DFT results

1. SrSn2Cl6·5H2O [No. 15], N substituting for O (N_O), at (0.18, 0.07, 0.32), Wyckoff 8f: r2SCAN+rVV10 with HSE06 band edges transition level above valence band (+1/-1) 1.61 eV, transition level below conduction band (+1/-1) 3.21 eV
2. HgCd2S3 [No. 36], In substituting for Cd (In_Cd): r2SCAN+rVV10 with HSE06 band edges transition level above valence band (+1/0) 1.60 eV, transition level below conduction band (+1/0) 0.01 eV